Simulation summary

When a 4-atom Co cluster on bare AlN(10-10) (lowest form found, unreacted with the surface) is calculated with r²SCAN+rVV10 (remark: this method missed its lab check), the E_b = [n E_adatom/slab − E_cluster/slab − (n − 1) E_slab]/n is 0.70 eV, the energy required to detach a single atom from the cluster onto the bare surface as an isolated adatom is 0.91 eV, the mean adsorption energy per atom relative to free atoms (positive = exothermic) is 3.42 eV and the energy to split into supported clusters of 2 and 2 atoms is 0.76 eV. We ran harmonic transition-state theory on rev-vdW-DF2 on the surface reaction CH3CH2OH_ads → CH3CH2O_ads + H_ads on Mo(110) with 2.7 × 10¹⁴ cm⁻² of preadsorbed CH2CHCH2 (1.12 nm² cell) (remark: this method missed its lab check on clean surfaces' barriers) and found that its log10(k_f/s⁻¹) at 200 °C is 12.3, its log10(k_f/s⁻¹) at 300 °C is 12.4, its log10(k_f/s⁻¹) at 400 °C is 12.5 and its base-10 logarithm of the per-site reverse rate constant in s⁻¹ at 300 °C and unit coverages is -1.8. When the K_{Ga} defect in wurtzite gallium(III) nitride (space group P6_3mc) (charge 0, spin 1, about Cs symmetry, nucleus: N with 4 Ga at 1.92 to 1.96 Å, 2.84 Å from the atom with the most spin, mean of 2 alike) is calculated with PBEsol on HSE06 geometries, the a_iso(¹⁴N) is 1.37 MHz, the ¹⁴N anisotropic hyperfine constant b (A∥ = a + 2b) is 1.39 MHz, the ¹⁴N nuclear quadrupole coupling constant is -0.17 MHz and the N↑ − N↓ in the atom's Voronoi cell is 0.051 electrons. We ran HSE on an adatom of Cl on free-standing monolayer MoS2 (2H) under 4% biaxial tension (remark: not checked against measurements) and found that its binding energy of the free neutral atom to the sheet (positive if bound) is 0.57 eV. When the P_{Si}–P_{Si} center in alpha-quartz silicon dioxide (net spin 1 μB at charge -1 and 0 μB at charge -2, in a metastable form at charge -1) is calculated with r²SCAN (remark: one charge is never the lowest (negative U); such energies were too low in their lab check), the vertical excitation energy from the defect level to the CBM, initial charge state -2 is 3.43 eV, the vertical PL energy, valence band hole captured by the defect at q = -2 is 3.18 eV and the Franck-Condon photoionization energy for hole release from charge -1 is 6.60 eV. When an O atom (neighbours Ga at 1.92 Å (which has 5 O), In at 2.05 Å (6 O), In at 2.08 Å (6 O); H at 2.19 Å; 2.19 Å from the defect) at interstitial H (charge -1; as H on metal; nearest metals Ga at 1.5 Å, In at 2.3 Å, Ga at 2.3 Å, Ga at 3.5 Å and Ga at 3.5 Å) in a-InGaO (In:Ga = 1:5) is calculated with HSE06 ΔSCF on r²SCAN geometries (remark: not checked against measurements; a learned potential made the glass; usually not the lowest form at this charge; includes a lasting rearrangement of the glass; without the cell's charged background, about 0.2 eV higher per unit of positive charge), the O 1s chemical shift in binding energy, referenced to the average of all O sites in the defect-free film is -0.64 eV. When nickel monoaluminide (space group Pm-3m) (in tension along [210], other stresses relaxed) is calculated with r²SCAN, the energy relative to the unstrained structure at 15% tensile strain is 80.5 meV/atom, the energy relative to the unstrained structure at 17.5% tensile strain is 102.8 meV/atom, the energy relative to the unstrained structure at 20% tensile strain is 127.0 meV/atom, the energy relative to the unstrained structure at 22.5% tensile strain is 153.3 meV/atom, the energy relative to the unstrained structure at 25% tensile strain is 182.4 meV/atom and the energy relative to the unstrained structure at 27.5% tensile strain is 214.4 meV/atom. When an O atom (bonded to C; one of 7 alike) of intact adsorbed Co2(CO)8 on pristine CoSi2(111) terminated by a complete Si–Co–Si triple layer (coverage 0.91 per nm²) is calculated with r²SCAN on r²SCAN+rVV10 geometries (remark: at best metastable, as a reacted form is lower), the ground-state partial charge on O from Bader analysis is -1.14 e and the initial-state ΔBE(O 1s) range across like atoms (max − min) is 0.21 eV.